DFT results

Formula & Theory & Effective electron mass mn* in the direction of lowest mass [m0] & Electron effective mass in the heaviest direction [m0] & Splitting between the lowest and next conduction bands at the conduction band minimum [eV] & Minimum CB to CB+1 separation ΔE_min around the CBM [eV] & Splitting between the spin-up and spin-down conduction band minima [eV] & Effective hole mass mh* along the direction of smallest mass [m0] & experiment \\
\hline
CdSnP2 chalcopyrite & r2SCAN & 0.08 & 0.08 & 1.01 & 0.92 & 0.00 & 0.32 & electron mass = 0.035 m_e (density-of-states) \\